compound & symmetry & method & mean imaginary dielectric constant ε₂ due to interband transitions at wavelengths of 800 to 2500 nm \\
\hline
Ru$_2$LaCP & Cmcm, #63 & r²SCAN & 33 \\
PtPdBaSb$_2$ & I4/mmm, #139 & r2SCAN+rVV10 & 21 \\
Mg2Ir2Zn3 & C2/m & r²SCAN & 28 \\
SnAlLa$_2$ & Amm2, #38 & r²SCAN & 17 \\